formula, symmetry, functional, remark, E_form [eV/atom]
CsRuO3, #166, DFT-LDA, doubtful: it includes the strain energy of another functional's geometry, -1.60